DD-RSH-CAM run on ordered ZnSe0.25S0.75 (P-43m), N_S, chemically ordered alloy (remark: not converged with the cell's size; this method missed its lab check) finished: trap level Et − Ev (-/0) = 0.60 eV, trap depth Ec − Et (-/0) = 3.10 eV
r²SCAN+rVV10 run on hydroxylated wurtzite ZnO(0001), OH_br density = 5.6 nm⁻² (br = bridging), reaction OH* + AcOH → OAc* + H2O (surface group's replacement), surface cell area 1.08 nm² (remark: not checked against measurements; no saddle was found; the polar slab has an unscreened field; the product isn't quite the equation's) finished: activation barrier relative to the start of the reaction pathway = 0.00 eV, Ea,overall incl. desorption (largest energy increase from any state to a later one) = 1.19 eV